Calculations on NiMo2Ti2 (I4/mmm) with r²SCAN yield an unscreened Drude plasma energy of 4.34 eV, a lowest principal unscreened plasma frequency of 3.28 eV, a lowest plasmon frequency of 12.46 eV, a solar absorptance αs (opaque) of 37 %, a T_vis of a 10 nm film of 14 % and a spectral width of the hyperbolic regime of 0.00 eV. Calculations on BaCr2S4 (Pmmn) with r²SCAN yield a magnetic transition temperature from mean-field theory (MFT) of 128 K and a Weiss constant θ of 124 K. Calculations on pyrochlore Ru2Lu2O7 with r²SCAN yield a compression modulus of 216 GPa. With r²SCAN, we obtain for AuLaGe2 (Cmcm) a mean Bader charge on lanthanum atoms of 1.58 e, a mean Bader charge on gold atoms of -1.01 e and a mean Bader charge on germanium atoms of -0.29 e. Calculations on PdMgCa (P-62m) with r²SCAN yield a bare plasma frequency ωpl of 4.38 eV, a Fermi velocity vF (rms) of 6.92 ×10⁵ m/s, a ρ0 × λ of 18.5 ×10⁻¹⁶ Ω m², a minimum unscreened plasma frequency of 4.19 eV, an ωp,max of 4.47 eV and a figure of merit ρλ along the optimal transport axis of 18.1 ×10⁻¹⁶ Ω m². Calculations on Pt4Mg8B (Fd-3m) with r²SCAN yield a mean Bader basin volume V_Bader of Mg of 6.9 Å^3, a mean Bader basin volume V_Bader of Pt of 41.7 Å^3 and a mean Bader basin volume V_Bader of B of 7.6 Å^3. With r²SCAN, we obtain for ZrS2 (zirconium disulfide) (Fd-3m) a distance between the nearest zirconium and sulfur atoms of 2.57 Å. With r²SCAN, we obtain for In6Au5 (C2/m) a distance between the nearest gold and indium atoms of 2.78 Å.